{"formula": "LaTiBiO6", "sg": "P312", "xc": "PBEsol+U", "remark": "doubtful", "direction-averaged hole mass mh (harmonic mean) [m₀]": 3.219}